Calculated properties

Au2InGa2 in P63/mmc by DFT (LDA) => density of states within about 0.2 eV of the Fermi level 0.371 states/eV per atom
Janus SnSSe, neutral sulfur-on-tin antisite defect, (0001) biaxial strain ε = +0.8%, 27-atom cell, relative to the pure elements by PET-OMat-S+D3(BJ) (machine-learned potential) => defect formation energy 2.25 eV
CsCl-type LiHg, neutral lithium monovacancy, Li-rich limit, 32-atom supercell by DFT-PBE => defect formation energy 0.98 eV
Y4Bi3Sb in Pm-3m, neutral Sb-on-Bi antisite, 32-atom cell by rev-vdW-DF2 => calculated gap between filled and empty levels 0.000 eV
B2NAs in C2/m by DFT-PBE => volume 11.3 Å³ per atom
TaNbMo2As8 in P1 by DFT-PBE => volume 17.8 Å³ per atom
ordered Sc0.8Ga0.2N in C2/m by DFT-PBEsol => mean electron mass 0.29 electron masses
YScN2 in P4/mmm, (110) surface, 4.7 Å film by DFT-PBE => surface energy 0.90 J/m²